{"formula": "perovskite gadolinium manganite", "case": "(100) face", "xc": "the study of adsorption in HSE06+D4 (starting from r2SCAN's structures)", "adsorption energy of H2O by HSE06+D4 [eV]": -1.09, "adsorption energy of NH3 by HSE06+D4 [eV]": -1.15, "adsorption energy of H2O less that of NH3 by HSE06+D4 [eV]": 0.06}
{"formula": "delafossite CuRhO2", "sg": "#166", "case": "(01-12) face", "xc": "the study of adsorption in HSE06+D4 (starting from r2SCAN's structures)", "adsorption energy of H2O by HSE06+D4 [eV]": -1.20, "adsorption energy of NH3 by HSE06+D4 [eV]": -1.71, "adsorption energy of H2O less that of NH3 by HSE06+D4 [eV]": 0.50}
{"formula": "MgBeTe2", "sg": "#122", "case": "(102) face, slab: large", "xc": "the study of adsorption in HSE06+D4 (starting from r2SCAN+rVV10's structures)", "adsorption energy of H2O by HSE06+D4 [eV]": -1.20}
{"formula": "Be4TeO7", "sg": "F-43m", "case": "(110) surface", "xc": "the study of adsorption in HSE06+D4 (starting from r2SCAN's structures)", "adsorption energy of H2O by HSE06+D4 [eV]": -1.57}